Computed values

r2SCAN + spin-orbit coupling predicts that p-type carriers in α-Y2Si2O7 [P-1] (remark: The holes are so heavy that they may hop rather than move in bands, which the calculation assumes) has an absolute Seebeck coefficient S(T = 300 K) at doping level N = 1e+18 cm⁻³ of 710 uV/K, an absolute Seebeck coefficient S(T = 300 K) at doping level N = 1e+19 cm⁻³ of 512 uV/K, an absolute Seebeck coefficient S(T = 300 K) at doping level N = 1e+20 cm⁻³ of 313 uV/K and an absolute Seebeck coefficient S(T = 300 K) at doping level N = 1e+21 cm⁻³ of 111 uV/K. r2SCAN meta-GGA predicts that Sc4Ge2O [I4/mmm] (remark: without LO-TO splitting) has a top zone-centre optical mode of 580 cm^-1. r2SCAN meta-GGA predicts that α-Zn3(PO4)2 (evaluated at temperature T = 600 K) has a frequency below which phonons contribute 50% of κL in 100 nm grains of 52 cm^-1 and a frequency below which phonons contribute 90% of κL in 100 nm grains of 194 cm^-1. r2SCAN+rVV10 gives Br1 Mn1 Sb1 Se2 [Pnma] an RMS atomic displacement (Se, a axis, 298 K) of 0.101 Å, an rms vibrational amplitude of Se in the b direction at 298 K of 0.103 Å, a r.m.s. amplitude of thermal vibration of Se along the c-axis at T = 298 K of 0.112 Å, an RMS atomic displacement (Br, a axis, 298 K) of 0.142 Å, an rms vibrational amplitude of Br in the b direction at 298 K of 0.116 Å and a r.m.s. amplitude of thermal vibration of Br along the c-axis at T = 298 K of 0.121 Å.